DFT results

Within LDA, Li+Si co-substituted rocksalt GaN (cation-site fractions: 2.08% Li, 4.17% Si) (stress-free, one quasi-random Ga45Si2LiN48 cell) (remark: the same calculation in r2SCAN+rVV10 missed its lab check) is found to have a total energy difference with respect to the wurtzite phase of 829.1 meV per formula unit. Within r²SCAN, layered hexagonal ZnO alloyed with Li and Al (8.33% and 8.33% of the cation sublattice, respectively), flat layers imposed (stress-free, one quasi-random Zn40Li4Al4O48 cell) (remark: not checked against measurements) is found to have a total energy difference with respect to the wurtzite phase of 77.2 meV per formula unit. layered hexagonal (held flat) AlN with Li on 8.33% of the cation sites and P on 8.33% of the cation sites (stress-free, one quasi-random Al40Li4P4N48 cell) was studied in LDA (remark: not checked against measurements), where its total energy difference with respect to the wurtzite phase equals 112.9 meV per formula unit. Within HSE06 on r2SCAN+rVV10 geometries, B3-type AlN with cation-site occupancies of 12.5% Mg and 12.5% Ge (stress-free, one quasi-random Al36Mg6Ge6N48 cell) (remark: not checked against measurements) is found to have a total energy difference with respect to the wurtzite phase of 15.9 meV per formula unit. zinc blende Zn0.67Mg0.33O with Ga on 4.17% of the cation sites and compensating vacancies on 2.08% of the cation sites (stress-free, one quasi-random Zn29Mg16Ga2O48 cell) was studied in LDA (remark: not checked against measurements), where its total energy difference with respect to the wurtzite phase equals 30.9 meV per formula unit. Be+Sn co-substituted rocksalt GaN (cation-site fractions: 12.5% Be, 12.5% Sn) (stress-free, one quasi-random Ga36Be6Sn6N48 cell) was studied in r²SCAN (remark: the same calculation in r2SCAN+rVV10 missed its lab check), where its total energy difference with respect to the wurtzite phase equals 797.1 meV per formula unit. B3-type GaN with cation-site occupancies of 12.5% Sr and 12.5% Hf (stress-free, one quasi-random Ga36Sr6Hf6N48 cell) was studied in PBEsol (remark: not checked against measurements; sensitive to the k-mesh or electronic state), where its total energy difference with respect to the wurtzite phase equals 36.0 meV per formula unit. B3-type AlN with cation-site occupancies of 12.5% Zn and 12.5% Ge (stress-free, one quasi-random Al36Zn6Ge6N48 cell) was studied in HSE06 on r2SCAN+rVV10 geometries (remark: not checked against measurements), where its total energy difference with respect to the wurtzite phase equals -1.9 meV per formula unit. Within PBEsol, layered hexagonal AlN alloyed with Be and Si (4.17% and 4.17% of the cation sublattice, respectively), flat layers imposed (stress-free, one quasi-random Al44Be2Si2N48 cell) (remark: not checked against measurements) is found to have a total energy difference with respect to the wurtzite phase of 205.2 meV per formula unit. Within r²SCAN, rock salt GaN with Zn on 25% of the cation sites and W on 8.33% of the cation sites (stress-free, one quasi-random Ga32Zn12W4N48 cell) (remark: the same calculation in r2SCAN+rVV10 missed its lab check) is found to have a total energy difference with respect to the wurtzite phase of 663.6 meV per formula unit. Within LDA, layered hexagonal phase of ZnS with a calcium cation fraction of 8.33%, constrained to stay flat (stress-free, one quasi-random Zn44Ca4S48 cell) (remark: not checked against measurements) is found to have a total energy difference with respect to the wurtzite phase of 294.8 meV per formula unit. layered hexagonal AlN alloyed with Li and V (12.5% and 12.5% of the cation sublattice, respectively), flat layers imposed (stress-free, one quasi-random Al36Li6V6N48 cell) was studied in HSE06 on r2SCAN+rVV10 geometries (remark: not checked against measurements; a structure wasn't relaxed in its final electronic state; a structure has almost no gap, so the k-mesh may be too coarse; sensitive to the k-mesh or electronic state), where its total energy difference with respect to the wurtzite phase equals 61.5 meV per formula unit.